amorphous oxide of Ga and Zn in the atomic ratio 2:1, Ga atom (with a share of the trapped electrons; neighbours O at 1.94, 1.97 and 2.06 Å; nearest metal Zn at 2.44 Å; 3.0 Å from the defect) at interstitial H (charge -1; as a hydroxyl; nearest metals Ga at 2.4 Å, Zn at 2.7 Å, Ga at 2.7 Å, Ga at 3.0 Å and Zn at 3.1 Å) by LAK ΔSCF on r²SCAN geometries (remark: not checked against measurements; a learned potential made the glass; metals trap two of the electrons; without the cell's charged background, about 0.2 eV higher per unit of positive charge) => core-electron binding energy shift ΔCEBE of Ga 2p from the Ga mean in the defect-free film -0.46 eV
amorphous oxide of In and Ga in the atomic ratio 1:5, Ga atom (neighbours O at 1.87, 1.90, 2.00 and 2.12 Å; H at 1.57 Å; nearest metal Ga at 3.00 Å; 1.57 Å from the defect) at interstitial H (charge -1; as H on metal; nearest metals Ga at 1.6 Å, Ga at 2.3 Å, Ga at 2.4 Å, Ga at 2.8 Å and Ga at 3.0 Å) by r²SCAN ΔSCF (remark: not checked against measurements; a learned potential made the glass; usually not the lowest form at this charge; without the cell's charged background, about 0.2 eV higher per unit of positive charge) => core-electron binding energy shift ΔCEBE of Ga 2p from the Ga mean in the defect-free film -0.46 eV